r2SCAN+rVV10 gives PH3/fluorinated m-ZrO2(-111) (18.0 F nm⁻²) (coverage 0.75 per nm², intact) (remark: the surface is metastable, as it has a lower form; a bond of the surface opens) a length of the shortest adsorbate-to-surface P-Zr bond of 2.97 angstrom and a largest P-H bond length change, adsorbed minus free molecule of -0.013 angstrom.